{"compound": "reaction BH₃* + Cl* → BH₂* + HCl* on Rh(111) precovered with 6.0 Cl per nm²", "system": "slab area 1.01 × 10⁻¹⁴ cm² per cell", "method": "r2SCAN+rVV10//rev-vdW-DF2", "remark": "the same calculation in rev-vdW-DF2 missed its lab check on clean surfaces' barriers; the barrier may be too high, as the path starts above the reactants' lowest state; the layer rearranges into a higher form than its reference, and a lower one may exist; only an estimate, as no saddle converged; the slab's lower magnetic state isn't used", "Ea relative to separately adsorbed reactants [eV]": 1.23, "reverse activation energy relative to the separately adsorbed products [eV]": 0.90}
{"compound": "cyclo[C(CH₂CH₃)CH₂CH₂CH₂CH]* on Al/Co-terminated CoAl(110)", "method": "r2SCAN+rVV10//rev-vdW-DF2", "remark": "the same calculation in rev-vdW-DF2 missed its lab check; the slab's lower magnetic state isn't used", "energy of adsorption (negative = exothermic) [eV]": -1.33, "formation energy with CH₄(g) and H₂(g) as reference states [eV]": 5.32}
{"compound": "gaseous AlF(OH)2", "system": "name: fluorodihydroxoaluminium", "method": "CCSD(T)//ωB97X-D3(BJ)", "remark": "not checked against measurements", "IE_v [eV]": 12.54, "adiabatic ionization energy (AIE) [eV]": 11.65, "electron affinity (adiabatic) [eV]": 0.28, "vertical electron detachment energy of the anion [eV]": 1.29}
{"compound": "gaseous CBrI2", "system": "name: bromodiiodomethyl radical", "method": "CCSD(T)//ωB97X-D3(BJ)", "remark": "not checked against measurements", "IE_v [eV]": 7.60, "electron affinity at the fixed neutral geometry [eV]": 1.25, "electron affinity (adiabatic) [eV]": 2.44, "vertical electron detachment energy of the anion [eV]": 3.16}
{"compound": "4H-SiC", "space_group": "P6₃mc", "system": "germanium substituting for carbon (Ge_C), 4H polytype, hexagonal C site, charge state +1, 1 unpaired electron, free-carrier scattering neglected, defect concentration 1×10²⁰ cm⁻³, T = 300 K, RTA", "method": "HSE06 (partly with r2SCAN force constants) + T-matrix and Boltzmann transport", "remark": "the same calculation in r2SCAN missed its lab check on dopants that give free carriers; the defect's scattering is probably a little low; leaves out scattering by the defect's spin or reorientation; rough, as its electronic state depends on the k-points; the force constants are rough", "upper cutoff frequency for 50% of the cumulative phonon thermal conductivity [THz]": 2.4, "phonon mean free path Λ corresponding to a normalized cumulative thermal conductivity of 50% [nm]": 1600}
{"compound": "gaseous ZrCl", "system": "name: zirconium monochloride", "method": "ωB97M-V//ωB97X-D3(BJ)", "remark": "a ground state's spin is unsure", "IE_v [eV]": 6.63}
{"compound": "single Rh atom on unsupported monolayer hexagonal BN with one B vacancy at 4% equibiaxial tensile strain", "system": "at its landing site", "method": "r2SCAN+rVV10", "electrons lost by Rh according to Bader charge analysis [e]": 0.89, "Hirshfeld magnetic moment of Rh [Bohr magnetons]": 0.00, "spin moment of the whole cell (N↑ − N↓) [Bohr magnetons]": 0, "nearest-neighbour Rh–N distance [Å]": 1.91}
{"compound": "Si–Si bond cleavage by aqueous HF₂⁻ at the (100)-like SiF₂-Si edge site of the H-terminated Si10 cage cluster", "system": "explicit solvation by 3 further H2O, 1 mol dm⁻³ etchant, by an associative mechanism", "method": "ωB97M-V/C-PCM//B3LYP-D4", "remark": "this method missed its lab check; no saddle was found, so a constrained structure stands in for it", "free energy of the Si–Si cleavage transition state TS2 at 25 °C relative to the reactants at infinite separation [kJ/mol]": 38.8}
{"compound": "CoSi2", "system": "open step along [11-2] on the (111) surface, fluorite structure, unreconstructed, terrace ending in a whole Si-Co-Si layer, one layer high, from the vicinal (375) surface with terraces 9.4 Å wide, lowest-energy edge termination in PBEsol at midway chemical potentials, whose least coordinated atom is Si with 5 neighbours, with 1 more Si atom per period than the crystal and its terraces would have", "method": "LDA on rescaled PBEsol geometries", "remark": "the same calculation in r2SCAN+rVV10 missed its lab check", "E_step per period (μ halfway between the pure-element limits) [meV]": 1406, "ledge energy per unit length at the centre of the chemical potential window set by the pure elements [meV/Å]": 217.1, "ledge energy per edge period in equilibrium with a pure cobalt reservoir [meV]": 1867, "ledge energy per edge period in equilibrium with a pure silicon reservoir [meV]": 944}
{"compound": "an O vacancy with added Se near the interface of amorphous SiO2 on amorphous InGaZnO4 (model 2)", "system": "1.2 Å into the amorphous InGaZnO4 from interface 1", "method": "TASK", "remark": "one site in one model; a metastable level in HSE06; the glass itself may hold the carrier; includes a wider rearrangement of the stack; the same calculation in HSE06 missed its lab check", "(+1/0) charge transition level above the VBM of amorphous InGaZnO₄ [eV]": 0.19}
{"compound": "bare (110) face of tungsten", "system": "HfCl4 adsorbed on a full inhibitor layer of trimethoxy(propyl)silane (bound by Si(nPr)(OMe)3 → SiC5H13O2* + CH2O* + ½ H2; 2.0 per nm²), less one molecule per cell,, 10 Pa gas pressure, 1.48 nm² cell", "method": "transition-state theory on rev-vdW-DF2//r2SCAN+rVV10", "remark": "not checked against measurements; the reference layer relaxed to a lower form; with estimated vibrations", "lg θeq for molecular adsorption at 250 °C, with no reactions considered": 0.0}
{"compound": "O-site N dopant in amorphous InGaZnO (In/Ga/Zn = 3/1/1)", "system": "parent site O, CN = 3: Zn (1.91 Å), In (2.02 Å), In (2.03 Å)", "method": "DD-PBE0", "remark": "a learned potential made the glass; not checked against measurements, and a related check on crystals missed; one site in one model", "energy of reaction of ½N₂ with the oxygen vacancy of charge 0 to give a filled site of charge -1 (Fermi level at the bottom of the conduction band, negative if energetically favourable) [eV]": 1.09}
{"compound": "interstitial O₂ molecule in a-InGaZnO of composition In:Ga:Zn = 1:3:6", "system": "adjacent to a void, where the 0 charge state is a spin-triplet O₂ molecule with one O coordinated to Zn at 2.43 Å and the other to no cation", "method": "HSE06", "remark": "a learned potential made the glass; not checked against measurements, and a related check on crystals missed; one site in one model", "effective correlation energy U_eff [eV]": 0.66}
{"compound": "Ru adatom on pseudomorphic 2 ML Rh/Ir(111)", "method": "RPBE", "remark": "the same calculation in r2SCAN+rVV10 missed its lab check on metal adatoms; functionals disagree on its spin; the added element's arrangement is assumed", "adatom adsorption energy, E_ads = E(slab+atom) − E(slab) − E(atom) [eV]": -4.216}
{"compound": "the gas-phase reaction SeMe(NEt2) → SeMe + NEt2", "method": "ωB97M-V//PBE0-D3(BJ)", "remark": "not checked against measurements", "bond dissociation enthalpy at 298 K [kJ/mol]": 191.9, "ΔG_rxn at 298 K and 1 bar [kJ/mol]": 139, "ΔG_rxn at 500 K and 1 bar [kJ/mol]": 102, "ΔG_rxn at 700 K and 1 bar [kJ/mol]": 66}
{"compound": "surface step TaCl₅* + Si* ⟶ TaCl₄* + SiCl* on TaSi₂(10-12) terminated by Si", "method": "rev-vdW-DF2", "remark": "this method puts whole depositions too far uphill", "reaction energy with each species adsorbed separately [eV]": -0.32}
{"compound": "MgO", "space_group": "Fm-3m", "system": "bismuth substituting for magnesium (Bi_Mg), q = +1", "method": "r2SCAN + T-matrix", "remark": "not checked against measurements; the defect's scattering is probably a little low; a weak resonance can come from the cell's size", "resonance frequency for phonon scattering [THz]": 3.2}
{"compound": "tin-doped 4H-SiC (P6_3mc) containing 1.0×10²¹ cm⁻³ of substitutional Sn_Si (2.08% of that sublattice)", "system": "neutral dopant in a periodic supercell, hexagonal site with 4 C neighbors, undoped r2SCAN lattice parameters, 3m site symmetry, without SOC", "method": "TASK on r2SCAN geometries", "remark": "not checked against measurements; another form is close in energy, and other methods may prefer it", "conduction band velocity normalized to the undoped band's at the level one electron per dopant would reach (corrected for the dopant array's band folding)": 0.98, "conduction-band spectral weight after unfolding, at the energy one electron per impurity atom would reach [%]": 97, "Sn character of the CB (at EF for 1 e⁻ per dopant) [%]": 1.5, "wavefunction weight of the undoped conduction band on the replaced atom, at the nominal Fermi level for one electron per impurity atom [%]": 1.5}
{"compound": "anatase TiO₂ supercell of 8 formula units with 2 Ti replaced by Er and 1 O vacancy", "system": "most stable configuration found, cell and ions fully relaxed, P1 symmetry, ideal anatase axes (a ≤ b), single-domain response at fixed strain, T = 0 K", "method": "LDA", "remark": "the same calculation in r2SCAN+rVV10 missed its lab check; the anatase cell is probably only metastable; the anatase cell is partly reconstructed", "effective dielectric constant along the b axis over a ±1 MV/cm field range": 21.8, "polarisation response to a 1 MV/cm field along b, in the less polarisable sense [μC cm⁻²]": 1.82, "energy-storage density W at E = 1 MV/cm (E ∥ b, stiffer polarity) [J/cm³]": 0.90, "induced dipole moment per unit volume at 1 MV/cm along the dielectrically softer sense of b [μC cm⁻²]": 1.86, "Wst (1 MV/cm, E ∥ b, softer sense) [J/cm³]": 0.93}
{"compound": "interstitial Rh in amorphous MoN", "system": "starting positions at the largest voids, after relaxation, mean over sites", "method": "r2SCAN", "remark": "a learned potential made the glass", "Bader charge of Rh at rest [e]": -0.03, "volume of the Bader basin of Rh at its resting site [Å^3]": 15.5, "atomic magnetic moment of Rh at a local energy minimum [Bohr magnetons]": 0.0, "distance from Rh to its nearest neighbor at rest [Å]": 2.06}
{"compound": "amorphous SiBCN with 8 at.% H (Si₂₈B₂₄N₅₄C₈H₁₀ model)", "system": "reaction B-N + NH3 → B-NH2 + H-N of one molecule with one B-N bond, at one 1.48 Å bond picked for a low transition state, with the attacked B bonded to 2 N and 1 C, and the leaving N to 2 B and 1 Si at angles of 102° and 112° to the bond, with the molecule beside it, before it reacts", "method": "r2SCAN+rVV10", "remark": "the glass is a bond-switching model", "d(B–N) between the attacked and leaving atoms [Å]": 1.60, "r(B_attacked–N_molecule) [Å]": 1.62, "d(N_molecule–H_transferred) [Å]": 1.03, "N(leaving)–H(transferred) distance [Å]": 2.59}
{"compound": "gas-phase reaction ZrCl4(PH3) → ZrCl4 + PH3", "method": "ωB97M(2)//PBE0-D3(BJ)", "remark": "not checked against measurements", "bond dissociation enthalpy at 298 K [kJ/mol]": 40.9}
{"compound": "Si₃N₄", "space_group": "P6₃/m", "system": "β-Si₃N₄-type phase, (0001)[-12-10] slip system, shear with all other strains free to relax", "method": "PBEsol", "true (Cauchy) shear stress when sheared by 1.4% [GPa]": 1.35, "true (Cauchy) shear stress when sheared by 3.5% [GPa]": 3.37, "true (Cauchy) shear stress when sheared by 7% [GPa]": 6.67, "true (Cauchy) shear stress when sheared by 10.5% [GPa]": 9.88, "true (Cauchy) shear stress when sheared by 14% [GPa]": 13.0, "true (Cauchy) shear stress when sheared by 17.5% [GPa]": 16.0}
{"compound": "amorphous In-Ga-Zn oxide (In:Ga:Zn = 1:2:1)", "system": "Ga atom (bonded to 5 O; 2.97 Å from the defect) at interstitial H (charge +1; as a hydroxyl; nearest metals Ga at 2.5 Å, In at 2.7 Å, Zn at 2.7 Å, In at 2.9 Å and Ga at 2.9 Å)", "method": "r2SCAN", "remark": "such values missed their lab check; a learned potential made the glass", "⁷¹Ga quadrupolar coupling constant C_Q [MHz]": -29.6, "quadrupole asymmetry parameter η": 0.48}